DFT results

Calculations on body-centered cubic Rh with r²SCAN+SOC yield a maximum absolute m_orb over all atomic sites of 0.076 μB and an energy relative to fcc of 326.3 meV per atom.
With r2SCAN, we obtain for Ti6N6TeS2 [P-31m] a DOS within ~0.4 eV of E_F of 0.137 states/eV per atom, a shear modulus (VRH average) of 71.41 GPa, a Hill-averaged Young's modulus of 186.9 GPa, a C11 of 264.6 GPa, a C12 of 143.2 GPa and a C13 of 100.6 GPa.
With WC, we obtain for Sr2ZrPtO6 [I4/m] (remark: doubtful) a CBM effective mass of 0.43 mₑ.
With r2SCAN, we obtain for Al2Ga2BP5 [R3m] (R3m order with 29% unlike pairs) a ΔE_f of -0.44 eV atom⁻¹.
Calculations on WVSTe3 [P3m1] (spins ferromagnetic) with r²SCAN+rVV10 yield a DOS within ~0.4 eV of E_F of 0.224 states/eV per atom, a degree of spin polarisation around E_F of 11.90 % and a maximum atom-resolved spin moment of 1.158 μB.
Calculations on Ca4Ga3Ge [Pmm2] with LAK (remark: doubtful: it includes the strain energy of another functional's geometry) yield a ΔE_f of -0.51 eV atom⁻¹.
Calculations on Ruddlesden–Popper Sr4Ti3O10 (+3% shear strain between [110] and [001]) with PET-MAD-S 1.6+D3(BJ) (machine-learned potential) yield an E_strain of 3.055 meV per atom and a τ_shear of 2.642 GPa.
Calculations on HfZr5C3N3 [Cm] (-3.6% biaxial strain in the (001) plane) with PBEsol yield a DOS within ~0.4 eV of E_F of 0.300 states/eV per atom, an E_strain of 55.07 meV per atom and a mean in-plane normal stress in the tension-positive convention of -21.29 GPa.
With MACE-MPA-0+D3(BJ) (machine-learned potential), we obtain for C13H9NSe [P2_12_12_1] (at 2 GPa) a lowest ω_opt(Γ) (< 0 if imaginary) of 22.68 cm⁻¹.
With OFR2, we obtain for ordered Hf0.125Zr0.875 [Immm] (remark: doubtful: it includes the strain energy of another functional's geometry) a ΔE_f of 0.02 eV atom⁻¹.
Calculations on C2H6N10O2 [P-1] with HSE06+D3 (remark: doubtful) yield a hole effective mass (harmonic mean over directions) of 4.043 mₑ.
Calculations on RbHfBr3 [P6_3/mmc] with SevenNet-0 (machine-learned potential) yield a C44 of 3.62 GPa, a Voigt-Reuss-Hill Poisson ratio ν_VRH of 0.368, a polycrystalline longitudinal elastic wave velocity v_l of 2.034 km/s, a S-wave velocity of the polycrystalline material of 0.928 km/s and a Debye temperature derived from elastic moduli of 97.55 K.